The neutral N vacancy (V_N) (next to 3 Al and 1 Ga) in Al₆GaYN₈ (No. 111) (pure-element reservoirs, 32-atom supercell) was studied in r2SCAN+D3(BJ), where its defect formation energy equals 5.62 eV.
The neutral F vacancy (V_F) (site 2 of 2) in Pd₂RbF₅ (No. 74) (pure-element reservoirs, 32-atom supercell) was studied in PET-MAD-S 1.6 (machine-learned potential), where its defect formation energy equals 2.65 eV.
Within DFT-HSE06, the (11-20) surface of LaAuAs (P63/mmc) (4.4 Å film) is found to have a theoretical band gap of 0.00 eV.
Neutral antisite In on the Ru sublattice (In_Ru) (next to 4 In, 6 Ru and 4 Zr) in InRu₃Zr₂ (No. 123) (pure-element reservoirs, 24-atom supercell) was studied in r2SCAN+D3(BJ)-ATM (remark: doubtful), where its defect formation energy equals 1.44 eV.